Computed values

1. C2Cs2HgO6 (No. 12): r2SCAN shifted to the HSE06 gap calculated onset above band gap 0.71 eV, onset of direct absorption at 10 per μm 5.36 eV, direct absorption at 589 nm 0.00 per μm, efficiency of an ideal solar cell 0.5 μm thick by direct absorption 2.8 %
2. C9H16O3 (P21): r²SCAN r2SCAN gap without the coupling 5.16 eV
3. Rh3PtGe2 (Pmc21): r²SCAN states at the Fermi level per eV per atom of its element (Rh 4d) 0.99, states at the Fermi level per eV per atom of its element (Pt 5d) 0.49, states at the Fermi level per eV per atom of its element (Ge 4s) 0.039, states at the Fermi level per eV per atom of its element (Ge 4p) 0.18
4. LaYIr2Ga2 (P-3m1): r²SCAN volume 20.9 Å³ per atom
5. Fe3Se4V (No. 81): r²SCAN mean Bader basin volume (Fe) 14.1 Å³, mean Bader basin volume (V) 11.1 Å³, mean Bader basin volume (Se) 30.3 Å³
6. C3H6ClN3 (No. 14): r2SCAN+rVV10 calculated least direct gap 4.87 eV
7. CeSnZn (No. 194): r²SCAN volume 25.5 Å³ per atom
8. Zn2(TeO3)F2 (Pnma): r²SCAN electrons per atom (filled shells, Zn 3d) 9.9, band centre from the valence band top (filled shells, Zn 3d) -3.96 eV, electrons per atom (filled shells, Te 5s) 1.4, band centre from the valence band top (filled shells, Te 5s) -7.72 eV, electrons per atom (filled shells, Te 5p) 1.9, band centre from the valence band top (filled shells, Te 5p) -4.03 eV
9. AlAu4CaMg2 (No. 166): r²SCAN resistivity times mean free path along worst axis 14.0 ×10⁻¹⁶ Ω m²
10. Ba2HO9V3 (No. 11): r2SCAN+U bulk over shear modulus 2.07, longitudinal sound speed 5.40 km/s, transverse sound speed 2.93 km/s, mean sound speed 3.27 km/s, Debye temperature 406 K, minimum lattice thermal conductivity 1.1 W/(m K)
11. NpSe2Br2 (C2/m): HSE calculated band gap 1.53 eV
12. Ag2Cr2MnSe6 (No. 12): r²SCAN mean Bader basin volume (Ag) 20.6 Å³, mean Bader basin volume (Mn) 10.5 Å³, mean Bader basin volume (Cr) 10.7 Å³, mean Bader basin volume (Se) 27.1 Å³
13. AlInP2Se8 (No. 16): HSE calculated band gap 2.66 eV
14. C17H14CoN2O4 (No. 2): r2SCAN+rVV10 site moments (Co) 2.55 μB
15. KNa3Zr2Se6 (C2/m): r2SCAN with spin–orbit coupling valence split off energy 0.38 eV, valence spin splitting 0.00 meV, valence spin splitting coefficient α 0.00 eV Å, conduction spin splitting 0.00 meV, conduction spin splitting coefficient α 0.00 eV Å
16. C9H10ClF2NPd (P-1): r2SCAN+rVV10 shifted to the HSE06 gap onset of direct absorption at 1 per μm 4.25 eV, calculated onset above band gap 0.03 eV, onset of direct absorption at 10 per μm 5.03 eV, direct absorption at 589 nm 0.00 per μm, efficiency of an ideal solar cell 0.5 μm thick by direct absorption 0.0 %
17. InLa3Mg3Pd2 (No. 189): r²SCAN plasma frequency 3.20 eV, rms Fermi velocity 4.14 ×10⁵ m/s, resistivity times mean free path 21.1 ×10⁻¹⁶ Ω m², lowest plasma frequency 2.34 eV, highest plasma frequency 4.44 eV, resistivity times mean free path along best axis 11.3 ×10⁻¹⁶ Ω m²
18. CuLuRbS3 (No. 63): r²SCAN states at the Fermi level per eV per atom of its element (Lu 5d) 0.080, states at the Fermi level per eV per atom of its element (Lu 4f) 0.019, states at the Fermi level per eV per atom of its element (Cu 3d) 1.02, states at the Fermi level per eV per atom of its element (S 3p) 0.69
19. Br6RbTiV (No. 15): r2SCAN+U+rVV10 magnetic moment 0.44 μB per atom
20. BaLaO6RuZn (No. 82): r²SCAN electrons per atom (filled shells, Ba 5p) 5.9, band centre from the valence band top (filled shells, Ba 5p) -10.56 eV, electrons per atom (filled shells, La 5d) 1.1, band centre from the valence band top (filled shells, La 5d) -3.16 eV, electrons per atom (filled shells, La 4f) 0.2, band centre from the valence band top (filled shells, La 4f) -2.26 eV
21. Ge5TeY8 (No. 82): r²SCAN states at the Fermi level 0.55 per eV per atom
22. IrKO6Ru (No. 149): r²SCAN formation energy -1.10 eV per atom
23. KO8RuV2 (No. 12): HSE calculated band gap 2.17 eV
24. IrTi (No. 63): r²SCAN colour CIELAB (L*) 79, colour CIELAB (a*) 1, colour CIELAB (b*) 0.00, colour CIELAB (C*) 1